DFT results

PBEsol gives CdRh2O4 in Fd-3m (temperature: 300) a maximum directional κ_lat at T = 300 K from the phonon BTE with PBEsol force constants of 22.04 W/(m K), an average κ_L at 300 K without isotope scattering (PBEsol, phonon BTE) of 22.34 W/(m K), a four-phonon scattering fraction for heat-carrying phonons at 300 K (BTE, PBEsol) of 4.3 %, a phonon mean free path at 50% cumulative lattice thermal conductivity at 300 K (BTE, PBEsol) of 96.4 nm, a κ_L along a at 300 K (PBEsol, phonon BTE) of 22.04 W/(m K) and a PBEsol phonon thermal conductivity in the b direction at 300 K from Boltzmann transport theory of 22.04 W/(m K).